First-principles data

Calculations on Ca8N5 in F-43m with r2SCAN yield a bulk modulus K of 57 GPa.

Calculations on HfNbB2 in Amm2 with r2SCAN yield a bulk modulus K of 233 GPa.